r²SCAN predicts that neutral interstitial thallium in MgTlO6I (space group P312) (27-atom cell) has a calculated energy gap between occupied and unoccupied states of 0.000 eV.
PBEsol gives a tin substitutional on indium (6-fold site) in In3S4 (space group I41/amd) (1 in 12) a substitutional energy of 0.2 eV.
EAM (force field) predicts that Co5Pt2 (space group C2/m) has a lowest q = 0 optical phonon frequency ν_opt (minus sign if imaginary) of 81.07 cm^-1.
r²SCAN predicts that ZrFeCoIn (space group F-43m) (remark: doubtful: the average over energy may be far from the value at the Fermi level itself, and can even change the other way) has a density of states within about 0.4 eV of the Fermi energy of 0.423 states/eV per atom.
r2SCAN+SOC gives Cs2TaBr6(110) surface (space group Fm-3m) (3.8 Å film) a work function Φ of 3.6 eV.
r²SCAN predicts that a carbon substitutional on silicon (site 7 of 7) in Sn3Ge2Si7 (space group P3m1) (1 in 21) has a unit-cell parameter a of 4.036 Å, a c-axis lattice parameter of 19.80 Å, an average distance from the impurity site to the 4 nearest atoms of 2.166 Å and a ΔV_atom/V_atom of -2.974 %.
PBEsol predicts that ordered Zr0.4Ti0.6N (space group Immm) has a formation energy from the elements of -1.9 eV per atom.
TM predicts that a copper substitutional on silver (next to 3 Te) in ordered RbAgSe0.5Te0.5 (space group P-6m2) (1 in 8) has a calculated energy gap between occupied and unoccupied states of 0.051 eV.
revM11 gives a cesium substitutional on potassium in KH3O2 (space group P21/c) (1 in 8) a calculated maximum gap around the Fermi energy of 11.30 eV and a calculated energy gap between occupied and unoccupied states of 11.30 eV.
BLYP predicts that a neutral H vacancy in a sheet of H2Cd2O3 (28-atom cell) (remark: doubtful) has a work function Φ of 4.5 eV.
HSE06 gives neutral interstitial oxygen in Sr4TaTi3O12 (space group Im-3m) (40-atom cell) a density of states within about 0.4 eV of the Fermi energy of 0.000 states/eV per atom.
HSE06 gives MgCdZnS3 (space group Cm) a calculated maximum gap around the Fermi energy of 3.125 eV and a calculated energy gap between occupied and unoccupied states of 3.125 eV.